DFT results

diamond cubic Si, substitutional Tc dopant (TcSi), charge +1, spin 1, about Td symmetry, nucleus: Si with 4 Si at 2.35 to 2.37 Å, 3.89 Å from the atom with the most spin, mean of 12 alike by r2SCAN on HSE06 geometries (remark: not fully relaxed) -> ∫(ρ↑ − ρ↓) dV over the atom's Voronoi cell 0.021 electrons
4H-SiC, Cl incorporated on the C sublattice (ClC), 4H polytype, charge +2, spin 1/2, on the hexagonal site of C, about Cs symmetry, nucleus: C with 4 Si at 1.83 to 1.91 Å, 1.83 Å from the atom with the most spin by r2SCAN on HSE06 geometries -> ∫(ρ↑ − ρ↓) dV over the atom's Voronoi cell 0.027 electrons
baddeleyite-type HfO2, Ta interstitial defect (Ta_i), charge -2, spin 1/2, about C1 symmetry, nucleus: Hf with 7 O at 2.03 to 2.28 Å, 4.32 Å from the atom with the most spin by PBEsol on HSE06 geometries (remark: this charge is never the stable one) -> ∫(ρ↑ − ρ↓) dV over the atom's Voronoi cell 0.001 electrons
β-Si3N4 (P6_3/m), P incorporated on the Si sublattice (PSi), charge 0, spin 1/2, about C1 symmetry, nucleus: Si with 4 N at 1.72 to 1.74 Å, 3.13 Å from the atom with the most spin by PBEsol on HSE06 geometries (remark: this charge is never the stable one) -> ∫(ρ↑ − ρ↓) dV over the atom's Voronoi cell 0.031 electrons
alpha-quartz SiO2 (P3_221), As incorporated on the Si sublattice neighboring an O interstitial (As_Si–O_i), charge 0, spin 1/2, about C1 symmetry, nucleus: Si with 4 O at 1.61 Å, 3.25 Å from the atom with the most spin by r2SCAN on HSE06 geometries -> ∫(ρ↑ − ρ↓) dV over the atom's Voronoi cell 0.000 electrons
zinc blende GaP, gallium–phosphorus divacancy (VGa–VP), charge +2, spin 1, about Cs symmetry, nucleus: P with 4 Ga at 2.36 to 2.37 Å, 3.87 Å from the atom with the most spin by HSE -> ∫(ρ↑ − ρ↓) dV over the atom's Voronoi cell 0.037 electrons, s-orbital spin population in the atom's PAW sphere 0.002 electrons, integrated p spin density inside the atomic PAW sphere 0.023 electrons
hafnon (HfSiO4), N incorporated on the O sublattice (NO), charge +2, spin 1/2, about C1 symmetry, nucleus: Si with 4 O at 1.60 to 1.77 Å, 2.57 Å from the atom with the most spin by PBEsol on HSE06 geometries (remark: a lower, rearranged state exists) -> ∫(ρ↑ − ρ↓) dV over the atom's Voronoi cell 0.012 electrons
A-La2O3, O vacancy defect (VO), charge -1, spin 1/2, on the O site with 6 La at a mean 2.73 Å, about C3v symmetry, nucleus: La with 7 O at 2.37 to 2.82 Å, with the most spin, mean of 3 alike by r2SCAN on HSE06 geometries (remark: this charge is never the stable one; the defect's images may have set the spin's place) -> ∫(ρ↑ − ρ↓) dV over the atom's Voronoi cell 0.079 electrons